{"compound": "RhBiSe", "space_group": "P213", "method": "MS1", "calculated E_gap [eV]": 0.46}
{"compound": "Al4 As1 Ga3 In1 Sb7", "space_group": "P1, #1", "method": "B1WC", "calculated E_gap [eV]": 0.82}
{"compound": "In3 Se4", "space_group": "R-3m, #166", "system": "free-standing 2D crystal, 1L", "measured": "In3 Se4 (phase not stated): optical gap 0.55 eV (approximate, self-doped n-type)", "method": "HISS", "calculated E_gap [eV]": 0.00}
{"compound": "O1 S7 Sn4", "space_group": "R3m, #160", "method": "mTASK", "calculated E_gap [eV]": 2.06}
{"compound": "In1 Sc3 Zn2", "space_group": "P4/mmm, #123", "system": "(110)-oriented surface, 11.7 Å thick layer", "method": "HSEsol", "calculated E_gap [eV]": 0.00}
{"compound": "Mo8 Ta1", "space_group": "I4/mmm, #139", "system": "(110)-oriented surface, 20.0 Å thick layer", "method": "HISS", "calculated E_gap [eV]": 0.00}
{"compound": "Hf2 S8 Ta1 Zr1", "space_group": "C2/m, #12", "method": "HSE06+D3(BJ)", "calculated E_gap [eV]": 0.00}
{"compound": "Ag1 Ge2 Hf1", "space_group": "P4/nmm, #129", "system": "(100)-oriented surface, 3.8 Å thick layer", "method": "r²SCAN+SOC", "calculated E_gap [eV]": 0.00}
{"compound": "S1 Se7 Sn3 Ta1", "space_group": "Pm, #6", "system": "free-standing 2D crystal, number of layers: 2", "method": "BEEF-vdW", "calculated E_gap [eV]": 0.00}
{"compound": "Ag2 Au6 Zn3", "space_group": "C2/m, #12", "system": "(100)-oriented surface, 13.9 Å thick layer", "method": "r²SCAN", "calculated E_gap [eV]": 0.00}
{"compound": "Ag1 Al3 Ni2", "space_group": "P4/mmm, #123", "system": "(110)-oriented surface, 8.1 Å thick layer", "method": "r²SCAN", "calculated E_gap [eV]": 0.00}
{"compound": "Fe1 Nb8", "space_group": "Fmmm, #69", "system": "(001)-oriented surface, 6.8 Å thick layer", "method": "GGA-PBEsol", "calculated E_gap [eV]": 0.00}
{"compound": "CsPrS2", "space_group": "R-3m", "method": "r²SCAN", "remark": "doubtful: the cell isn't fully relaxed", "calculated E_gap [eV]": 0.00}
{"compound": "Co2 Ho1 Si2", "space_group": "I4/mmm, #139", "method": "PBEsol+U+SOC", "calculated E_gap [eV]": 0.00}
{"compound": "Fe2 Mo1 V1", "space_group": "P4/mmm, #123", "method": "optB86b-vdW", "calculated E_gap [eV]": 0.00}
{"compound": "Ga1 Ni1 Pt1 Sc1", "space_group": "P-6m2, #187", "method": "BEEF-vdW", "calculated E_gap [eV]": 0.00}
{"compound": "Pd3 Ti2", "space_group": "Cmcm, #63", "system": "(010)-oriented surface, 4.7 Å thick layer", "method": "optPBE-vdW", "calculated E_gap [eV]": 0.00}
{"compound": "Ge1 Ir4 Si3 Zr4", "space_group": "Pm, #6", "method": "r²SCAN+rVV10", "calculated E_gap [eV]": 0.00}
{"compound": "La2 Lu1 O4 Te2 Y1", "space_group": "Amm2, #38", "method": "B3PW91", "calculated E_gap [eV]": 2.60}
{"compound": "Be1 Cu1", "space_group": "Pm-3m, #221", "method": "TM", "calculated E_gap [eV]": 0.00}
{"compound": "Al1 H1 Si1 Sr1", "system": "slab cut parallel to the (11-20) plane, ~8 Å thick, outermost H replaced by Br", "method": "r²SCAN", "calculated E_gap [eV]": 0.89}
{"compound": "MgPdGa", "space_group": "P-62m", "system": "(10-10) surface, 8.5 Å film", "method": "GGA-PBEsol", "calculated E_gap [eV]": 0.00}
{"compound": "Ru2 Si1 W1", "system": "slab cut parallel to the (110) plane, about 8 Å thick, orientation given in the ordered crystal's axes, with iron in place of the outermost ruthenium", "method": "HISS", "calculated E_gap [eV]": 0.00}
{"compound": "Ca1 K2 S4 Sn2", "space_group": "C2/m, #12", "system": "(100)-oriented surface, 19.5 Å thick layer", "method": "HISS", "calculated E_gap [eV]": 1.88}